r2SCAN+rVV10 predicts that CH3 on OH/H-terminated Si(100)-(2×1), one of each per dimer, with the OH groups all on one side of the dimer row (molecularly adsorbed at 0.85 per nm²) (remark: a self-trapped state could be lower; the gap nearly closes, so it's sensitive to the cell and method; at best metastable, as a reacted form is lower in r2SCAN+rVV10; a bond of the surface opens) has an adsorption-induced vacuum level shift of -0.39 eV and an absolute net spin population of the adsorbate from Hirshfeld analysis of 0.01 Bohr magnetons.

r2SCAN+rVV10 gives Si3H8 adsorbed on the hydroxylated (0001) surface of α-Al2O3, with 15.3 bridging OH groups per nm² (molecularly adsorbed at 0.73 per nm²) an adsorption-induced vacuum level shift of 0.09 eV.